r²SCAN gives ZnCaGeS$_{4}$ [I$\bar{4}$] a frequency of the lowest Γ-point optical mode (negative values denote imaginary frequencies) of 103.2 1/cm, a direction-averaged optical dielectric constant of 5.255, a n$_{∞}$ (orientational average) of 2.292 and a n$_{e}$ − n$_{o}$ of -0.090.

HSE06 predicts that TaP$_{2}$ (tantalum diphosphide) [Immm] has a computed energy gap of 0.00 eV.

PBEsol+DMFT gives HfNb2Mo [Immm] a computed energy gap of 0.00 eV.

LDA gives In$_{2}$HgSe$_{2}$Te$_{2}$ [C2] (remark: doubtful: it includes the strain energy of another functional's geometry) a formation energy of -0.32 eV atom⁻¹.

evGW0@PBEsol gives Cd$_{2}$RbCsP$_{2}$ [P4mm] a computed direct gap E$_{g}$,dir of 1.161 eV.

PET-OMAD-S (machine-learned potential) gives ordered Mg$_{0.75}$Cd$_{0.25}$Te [P$\bar{4}$m2] (remark: without LO-TO splitting) an ω$_{max}$(Γ) of 274 1/cm.

r2SCAN+D3(BJ) gives AlSiS [R-3m] an atomic volume of 21.2 Å3/atom.

PET-OMat-S (machine-learned potential) predicts that Ta$_{3}$NbCN$_{3}$ [P3m1] has a frequency of the lowest Γ-point optical mode (negative values denote imaginary frequencies) of 90.99 1/cm.

MACE-MPA-0 (machine-learned potential) gives AlInNi$_{2}$Pt$_{2}$Ti$_{2}$ [P$\bar{4}$m2] an atomic volume of 14.9 Å3/atom.

r²SCAN gives CdZn$_{3}$SSe$_{2}$Te [Pm] a ρ$_{calc}$ of 5.239 g/cm³, an average nearest-neighbor distance ⟨d$_{NN}$⟩ of 2.455 Å, a cell parameter a of 7.126 Å, a lattice parameter b of 4.114 Å, a lattice parameter c of 7.183 Å and a lattice parameter β (conventional cell) of 109.5 deg.

LDA gives Al$_{5}$PtTi [P4/mmm] (remark: doubtful: it includes the strain energy of another functional's geometry) a formation energy of -0.54 eV atom⁻¹.

AM05 gives Ga$_{3}$Cu$_{2}$ [P$\bar{3}$m1] (+2.25% uniaxial deformation along [0001]) a DOS near E$_{F}$ (about ±0.2 eV) of 0.357 states/eV per atom, a strain energy of 2.917 meV per atom and a uniaxial stress (+ tensile, − compressive) of 2.322 GPa.